Within r²SCAN, VCr2CoRh4 [I4/mmm, No. 139] (remark: doubtful: it includes the strain energy of another functional's geometry) is found to have an excess enthalpy over a mechanical mixture of I4/mmm VCr2Rh5 and I4/mmm VCr2Co5 of 28.43 meV/atom.